Computed values

We ran r2SCAN + SOC on Li3PrBi2 (P-3m1) (remark: The undoped crystal's own electrons and holes change the coefficient by 10 μV/K or more up to 10²⁰ per cm³ at 300 K, up to 10²⁰ at 600 K and up to 10²⁰ at 900 K, and the second set's often at heavier doping and lower temperature too. Those values, of which some even have their sign reversed, hang on the overlap, and on giving electrons and holes the same relaxation time. r2SCAN can close a real gap. In the DFT code and without spin-orbit coupling, HSE06 gives these bands no gap) and found that its intrinsic thermopower at 300 K with a scattering rate proportional to the density of states is 21 uV/K, its intrinsic thermopower at 600 K with a scattering rate proportional to the density of states is 43 uV/K and its intrinsic thermopower at 900 K with a scattering rate proportional to the density of states is 50 uV/K.